First-principles data

DFT-HSE06 run on stannite Cu2ZnGeS4 (space group I-42m), Sn substituting for Cu, 1 in 10 finished: calculated widest gap near the Fermi level = 1.180 eV, calculated gap between filled and empty levels = 0.000 eV [experimental value: undoped Cu2ZnGeS4 (stannite, I-42m): band gap 2.25 eV (300 K, direct)]
DFT-r2SCAN run on lithium niobite (NbLiO₂) finished: calculated widest gap near the Fermi level = 1.835 eV, calculated gap between filled and empty levels = 1.835 eV
vdW-DF-cx run on AuCsTe (space group Pmma), neutral gold antisite on the cesium site, 24-atom cell finished: calculated widest gap near the Fermi level = 1.715 eV, calculated gap between filled and empty levels = 1.715 eV
MGGAC run on Ge2SSe3 (space group Cm) finished: calculated widest gap near the Fermi level = 1.992 eV, calculated gap between filled and empty levels = 1.992 eV
DFT-HSE06 run on AsS₂, neutral vacant sulfur site (next to 1 S) in a sheet, 30-atom cell finished: calculated widest gap near the Fermi level = 2.446 eV, calculated gap between filled and empty levels = 2.446 eV
AM05 run on Ag2SiTe3 (space group Cc), Br substituting for Te (site 1 of 3), 1 in 18 finished: calculated widest gap near the Fermi level = 0.337 eV, calculated gap between filled and empty levels = 0.000 eV
DFT-PBEsol run on NiB₂SiO₆ (space group R3̄), bismuth-for-nickel substitution, 1 in 7 finished: calculated widest gap near the Fermi level = 1.427 eV, calculated gap between filled and empty levels = 0.000 eV
DFT-PBEsol run on BeO (space group P42/mnm), Pt substituting for Be, 12.5% Pt finished: calculated widest gap near the Fermi level = 1.669 eV, calculated gap between filled and empty levels = 0.073 eV [experimental value: undoped BeO (P63mc): band gap 10.6 eV]